1. Ti2Pt9Zn intermetallic in P4/mmm, no. 123, neutral vacant platinum site (site 2 of 4), 24-atom cell: r2SCAN density of states within about 0.4 eV of the Fermi level 0.497 states/eV per atom
2. CoNiCu3 intermetallic in R3m, no. 160, (11-20) face, 3.7 Å film: SOGGA work function 4.48 eV
3. Au2AgAl in P4/mmm: LDA (VWN) calculated band gap 0.00 eV
4. FeCo5Al6 intermetallic in Cmmm, no. 65, (010) face, 12.0 Å film: r2SCAN-L work function 4.78 eV
5. strontium bismuth arsenide (SrBiAs) in Cmcm, no. 63, (001) face, 6.5 Å film: optB88-vdW (remark: doubtful) density of states within about 0.2 eV of the Fermi level 0.690 states/eV per atom
6. calcium platinum phosphide (CaPtP) in P-6m2, no. 187, (11-20) face, 16.1 Å film: HISS (remark: doubtful: it includes the strain energy of another functional's geometry) surface energy 1.21 J/m²
7. iridium platinum germanide (IrPtGe2) in P21/m, no. 11, (001) face, 12.4 Å film: PBEsol work function 4.53 eV
8. cinnabar (HgS), vanadium dopant on a mercury site, 1 in 12: DSH (remark: doubtful) calculated widest gap near the Fermi level 2.046 eV; vs expt.: undoped HgS (hexagonal, P3121): band gap = 2.0 eV (300 K)
9. cobalt hafnium fluoride (CoHfF6) in Fm-3m, no. 225, neutral vacant hafnium site, 32-atom cell, from the pure elements: PBEsol formation energy 12.60 eV
10. palladium gallium telluride (Pd8GaTe2) in P-1, no. 2, (001) face, 12.7 Å film: r2SCAN mean distance to the nearest neighbour 2.604 Å, distance between the film's outermost nuclei 11.72 Å, shortest distance between two atoms 2.546 Å
11. chromium molybdenum carbide (CrMo3C2) in Fmm2, no. 42: r2SCAN density 9.055 g/cm³, mean distance to the nearest neighbour 2.267 Å, lattice constant a 5.004 Å, lattice constant b 7.322 Å, lattice constant c 7.285 Å, mean distance from Cr to its 4 nearest neighbours 2.269 Å
12. lead tin sulfide (Pb3SnS4) in C2/m, no. 12, (010) face, 4.1 Å film: HSE06 (remark: doubtful: it includes the strain energy of another functional's geometry) surface energy 0.12 J/m²
13. NiHf2GeSi in C2/m, no. 12: HSE06 calculated band gap 0.00 eV
14. lithium iron aluminum oxide (Li2FeAlO4) in Pmn21, no. 31, neutral antisite iron on the aluminum sublattice, 32-atom cell: PBEsol net spin moment of the cell 25 μB, largest spin moment on one atom 3.937 μB
15. nickel niobium oxide (NiNbO4) in I41md, no. 109: HSE06 calculated band gap 2.15 eV
16. Mg9LaY2 in C2/m, neutral Mg vacancy (site 2 of 3), 36-atom cell, from the pure elements: PBEsol formation energy 0.96 eV
17. SrMg4In8 intermetallic in C2/m, no. 12, neutral vacant indium site (14-fold site), 26-atom cell: r2SCAN+rVV10 density of states within about 0.4 eV of the Fermi level 0.387 states/eV per atom
18. NbMo8 intermetallic in I4/mmm, no. 139, (110) face, 6.7 Å film: HSE06 (remark: doubtful: it includes the strain energy of another functional's geometry) surface energy 3.40 J/m²
19. Pt3In8Ga intermetallic in Pm-3m, no. 221, neutral vacant platinum site, 24-atom cell: HSE06 density of states within about 0.4 eV of the Fermi level 0.303 states/eV per atom
20. molybdenum ruthenium cobalt silicide (MoRuCoSi3) in R3m, no. 160, arsenic dopant on a silicon site (next to 4 Co and 6 Si), 1 in 18: r2SCAN+rVV10 density of states within about 0.4 eV of the Fermi level 0.325 states/eV per atom
21. Ba2N2Cl in C2/c, no. 15: PBEsol formation energy -1.31 eV per atom
22. yttrium scandium telluride (YScTe) in P4/nmm, no. 129, (100) face, 8.4 Å film: PBEsol work function 3.42 eV
23. Ga2Ge2O7 in C2/m, no. 12, (010) face, 4.3 Å film: HSE06 mean distance to the nearest neighbour 1.788 Å, distance between the film's outermost nuclei 3.046 Å, shortest distance between two atoms 1.730 Å
24. La6As2P3Se in P-1, no. 2: r2SCAN density of states within about 0.4 eV of the Fermi level 0.224 states/eV per atom